Calculated properties

EAM (force field) gives CoPtNi [Imm2] a Voigt–Reuss–Hill shear modulus of 56.78 GPa, an E_Hill of 155.9 GPa, a Poisson's ratio νH in the Hill approximation of 0.373, a longitudinal sound velocity vl (polycrystalline) of 4.409 km s⁻¹, a transverse wave speed cT in a polycrystalline solid of 1.984 km s⁻¹ and a θD from elastic constants of 291.0 K.